r2SCAN+rVV10 run on Rb4Sr2ZrNbO7N (P1) finished: formation energy per atom = -2.43 eV per atom
r2SCAN run on triclinic Ag₂Te₃O₈ (P1̄, triclinic) finished: formation energy per atom = -0.81 eV per atom
r2SCAN run on orthorhombic NbRuO₄ (Pbcn, orthorhombic) finished: formation energy per atom = -2.08 eV per atom
r2SCAN+rVV10 run on SiHSeF (Pm) finished: formation energy per atom = -1.22 eV per atom
r2SCAN+rVV10 run on orthorhombic Pb₂CaS₃ (Immm, orthorhombic) finished: formation energy per atom = -1.26 eV per atom
r2SCAN run on Sc3Cu11 (Immm) finished: formation energy per atom = -0.14 eV per atom
r2SCAN run on orthorhombic HgPdMo₄ (Pmma, orthorhombic) finished: formation energy per atom = 0.06 eV per atom
r2SCAN+rVV10 run on trigonal Sc₂CsO₂N (P3̄m1, trigonal) finished: formation energy per atom = -2.66 eV per atom
r2SCAN run on orthorhombic Sc₃HoSe (Pbcm, orthorhombic) finished: formation energy per atom = -0.78 eV per atom
r2SCAN run on Al (Immm) finished: formation energy per atom = 0.05 eV per atom
r2SCAN run on monoclinic Nb₃InCa₂O₁₀ (P2₁/m, monoclinic) finished: formation energy per atom = -2.90 eV per atom
r2SCAN run on tetragonal Mn₁₇Ge₃As₄ (P4mm, tetragonal) finished: formation energy per atom = -0.20 eV per atom
r2SCAN+U+rVV10 run on tetragonal Cu₃Rb₂O₄ (I4/mmm, tetragonal) finished: formation energy per atom = -1.01 eV per atom
r2SCAN run on triclinic Hf₃Lu₄O₁₂ (P1̄, triclinic) finished: formation energy per atom = -3.85 eV per atom
r2SCAN+rVV10 run on orthorhombic Ga₁₃Co₃Cs₂ (Pmma, orthorhombic) finished: formation energy per atom = -0.16 eV per atom
HSE06+D3 run on orthorhombic SnMgS₂ (Pnma, orthorhombic) finished: formation energy per atom = -1.02 eV per atom
r2SCAN run on rhombohedral Zr₁₅Sc₄N₂₀ (R3̄m, rhombohedral) finished: formation energy per atom = -1.92 eV per atom
r2SCAN+D4 run on monoclinic CuGa₂O₄H (P2₁/m, monoclinic) finished: formation energy per atom = -1.64 eV per atom
optB86b-vdW run on rhombohedral IrCuTe₂ (R3m, rhombohedral) finished: formation energy per atom = -0.04 eV per atom
r2SCAN run on tetragonal Ir₄Na₃Si₄ (I4/mmm, tetragonal) finished: formation energy per atom = -0.62 eV per atom
r2SCAN+rVV10 run on rhombohedral MgHfB₂O₆ (R3̄, rhombohedral) finished: formation energy per atom = -3.11 eV per atom
r2SCAN run on tetragonal BeHgSiO₄ (I4̄, tetragonal) finished: formation energy per atom = -2.24 eV per atom
r2SCAN run on YZrCu2As3 (R3m) finished: formation energy per atom = -0.92 eV per atom
PBEsol run on cubic AlCuCaLi (F4̄3m, cubic) finished: formation energy per atom = -0.13 eV per atom
HSE06 run on trigonal AlGaAu₂O₄ (P3̄m1, trigonal) finished: formation energy per atom = -1.55 eV per atom
r2SCAN run on monoclinic Rh₃Ni₉CaGe₂As₅ (Pm, monoclinic) finished: formation energy per atom = -0.43 eV per atom
r2SCAN run on orthorhombic Ir₂W (Pnma, orthorhombic) finished: formation energy per atom = -0.37 eV per atom
HSE06 run on orthorhombic PaAgO₃ (Pnma, orthorhombic) finished: formation energy per atom = -2.64 eV per atom
r2SCAN run on tetragonal MnN (P4/mmm, tetragonal) finished: formation energy per atom = -0.48 eV per atom
r2SCAN+rVV10 run on trigonal MgPb₂CaTe₂O₁₂ (P3̄, trigonal) finished: formation energy per atom = -1.61 eV per atom
MS2 run on Ag₃Ba₄Si₂₀ clathrate finished: formation energy per atom = -0.14 eV per atom
r2SCAN+rVV10 run on monoclinic Ge (C2/m, monoclinic) finished: formation energy per atom = 0.05 eV per atom